DFT results

When amorphous B23Fe68Nb9 is calculated with DFT-r2SCAN (remark: a learned potential made the glass), the constant-volume specific heat (harmonic approximation, 100 K) is 0.219 J g⁻¹ K⁻¹, the constant-volume specific heat (harmonic approximation, 150 K) is 0.313 J g⁻¹ K⁻¹, the constant-volume specific heat (harmonic approximation, 200 K) is 0.372 J g⁻¹ K⁻¹, the constant-volume specific heat (harmonic approximation, 250 K) is 0.409 J g⁻¹ K⁻¹, the constant-volume specific heat (harmonic approximation, 300 K) is 0.434 J g⁻¹ K⁻¹ and the constant-volume specific heat (harmonic approximation, 400 K) is 0.464 J g⁻¹ K⁻¹.

When amorphous Si0.54Al0.26La0.14B0.06OxNy (N/(N+O) = 0.45) is calculated with r2SCAN+rVV10 (remark: a learned potential made the glass), the high-frequency dielectric constant is 3.44 and the static dielectric constant ε0 is 9.76.

We ran r2SCAN with HSE06's shift on amorphous B0.59H0.41 (mass density 1.820 g cm⁻³) (remark: a learned potential made the glass; this method failed a lab check: refractive index) and found that its RI at 633 nm is 2.708.

We ran DFT-r2SCAN on amorphous N23Ta77 (remark: a learned potential made the glass; some cells are partly ordered; this method failed its lab check) and found that its κ_tot(300 K) is 4.34 W m-1 K-1, its electronic contribution to the thermal conductivity at room temperature is 3.83 W m-1 K-1 and its lattice thermal conductivity κL at room temperature is 0.50 W m-1 K-1.